DFT results

crystal; system; method; remark; +2/0 defect level depth below the conduction band edge (positive = below EC), after any hop to a lower-energy site in each charge state [eV]
O-vacancy defect in a-In-Hf-Zn-O of metal composition In:Hf:Zn = 3:1:2 (atomic); site-averaged (3 sites), O site coordinated by 2 In + 2 Hf; HSE06; "a learned potential made the glass; not checked against measurements; the RPA puts such levels lower in energy; some of its traps are shallow in r2SCAN, and may ionise in a larger cell; leaves out sites that trap nothing; at some sites another trap is over 1 eV lower"; -0.54